r2SCAN+rVV10 gives Na<sub>2</sub>KBAs<sub>2</sub> (I4/mmm, #139) a static dielectric constant κ of 10.2. r2SCAN+rVV10 gives KAuO2 (Pmmm) a static dielectric constant κ of 7.6. r²SCAN gives CuNa<sub>5</sub>PoO<sub>2</sub> (P4/mmm, #123) a static dielectric constant κ of 7.4. r²SCAN predicts that beta-AgI has a static dielectric constant κ of 6.4. Measurements on AgI (P63mc) find a static permittivity of 7 (β, wurtzite). r²SCAN predicts that TiUK<sub>2</sub>O<sub>6</sub> (C2/m, #12) has a static dielectric constant κ of 31.6. r²SCAN predicts that PbSb2O6-type CaSb<sub>2</sub>O<sub>6</sub> has a static dielectric constant κ of 8.9. r²SCAN gives double perovskite WZnBa<sub>2</sub>O<sub>6</sub> a static dielectric constant κ of 32.0. Experimentally, WZnBa2O6 (Fm-3m) has a static permittivity of 28.1 (ceramic, at 8 GHz, sintered at 1340 C). r²SCAN predicts that NaSbTe<sub>2</sub> (R-3m, #166) has a static dielectric constant κ of 75.3. PBEsol gives KRbO (F-43m, #216) a static dielectric constant κ of 9.6. r2SCAN+rVV10 gives wurtz-stannite CdAg<sub>2</sub>GeS<sub>4</sub> a static dielectric constant κ of 9.1. HSE06 predicts that K2(ClF4)(HF2) (C2/m) has a static dielectric constant κ of 6.4. r²SCAN predicts that PtK<sub>2</sub>F<sub>6</sub> (P-3m1, #164) has a static dielectric constant κ of 6.0.